Calculated properties

* ordered Mg₀.₅Cd₀.₂₅Hg₀.₂₅Se(112̄0) [#156], d_slab = 8.6 Å: PBEsol electron affinity 4.21 eV
* In₃Au(001) [#59], d_slab = 18.1 Å: HSE06 (remark: doubtful) density of states within about 0.2 eV of the Fermi level 0.316 states/eV per atom
* Ga₃NiFe₈ [#2], middle pair: optB88-vdW density of states within about 0.4 eV of the Fermi level 0.767 states/eV per atom, spin polarisation near the Fermi level -36.34 %, net spin moment of the cell 36.82 μB, largest spin moment on one atom 2.460 μB
* ScY₅AsS₅ [#1]: HISS density of states within about 0.4 eV of the Fermi level 0.351 states/eV per atom, energy of mixing from Sc6AsS5 and Y6AsS5 in the C2/m structure 12.83 meV/atom
* LaYRu2Pb2Si2 [P-1]: HSE06 calculated band gap 0.00 eV
* Hf₂ScCaN₄ [#74], neutral missing hafnium atom (v_Hf) (site 2 of 2), 32-atom supercell: PBEsol density of states within about 0.4 eV of the Fermi level 0.137 states/eV per atom
* Sc₃P₂(010) [#62], d_slab = 7.5 Å: MS-B86bl density of states within about 0.2 eV of the Fermi level 0.757 states/eV per atom
* Pb₃TeO₄I₂ [#38]: HSE06 energy of formation -1.03 eV per atom
* NiRh₂(001) [#59], d_slab = 15.5 Å: r²SCAN+rVV10 net moment 0.68 μB per atom
* ZrMn6AlSn5 [P-6m2], Sb substituting for Sn (site 2 of 4), 20% Sb: LDA density of states within about 0.4 eV of the Fermi level 0.582 states/eV per atom, spin polarisation near the Fermi level 0.30 %, net spin moment of the cell 13.06 μB, largest spin moment on one atom 2.440 μB
* LaW8C9 [Cc], middle pair: PBEsol density of states within about 0.4 eV of the Fermi level 0.367 states/eV per atom, interaction energy of the pair (negative for attraction) -0.727 eV
* VZnLa₂O₆ [#148]: PBEsol density of states within about 0.4 eV of the Fermi level 0.362 states/eV per atom, spin polarisation near the Fermi level 96.40 %, largest spin moment on one atom 0.787 μB